DFT results

HSE06 run on B2 RuTi, manganese-on-titanium substitution (Mn_Ti), 25% Mn finished: density of states within about 0.4 eV of the Fermi level = 0.313 states/eV per atom, spin polarisation near the Fermi level = 47.96 %, net spin moment of the cell = 3.565 μB, largest spin moment on one atom = 4.015 μB
r2SCAN run on OPb2SnSr [P4/mmm] finished: density of states within about 0.4 eV of the Fermi level = 0.236 states/eV per atom, shear modulus (Hill average) = 29.71 GPa, Young's modulus (Hill average) = 75.70 GPa, Poisson's ratio (Hill average) = 0.274, longitudinal speed of sound in a polycrystal = 3.410 km/s, transverse speed of sound in a polycrystal = 1.903 km/s
vdW-DF-C09 run on kingstonite (Rh3S4) [C2/m], neutral vacant rhodium site (Vac_Rh) (site 2 of 4), 42-atom cell finished: density of states within about 0.4 eV of the Fermi level = 0.387 states/eV per atom
r2SCAN run on Ba2Mg2AlGa [Imma] finished: density of states within about 0.4 eV of the Fermi level = 0.688 states/eV per atom, energy of mixing from BaMgGa and BaMgAl in the P4/nmm structure = 1.321 meV/atom
rev-vdW-DF2 run on HfMoSi4 [P4/mmm], neutral vacant silicon site (Vac_Si) (14-fold site), 24-atom cell finished: density of states within about 0.4 eV of the Fermi level = 0.451 states/eV per atom
r2SCAN+SOC run on Al4RhSi2Sr [P4/mmm], gallium-on-aluminum substitution (Ga_Al), 1 in 16 finished: density of states within about 0.4 eV of the Fermi level = 0.224 states/eV per atom
HISS run on Cu2Sb2SnSr [P-3m1], phosphorus-on-antimony substitution (P_Sb), 1 in 8 finished: density of states within about 0.4 eV of the Fermi level = 0.082 states/eV per atom
r2SCAN+rVV10 run on MgNiSc [P31m], cobalt-on-nickel substitution (Co_Ni) (9-fold site), 1 in 9 finished: density of states within about 0.4 eV of the Fermi level = 0.773 states/eV per atom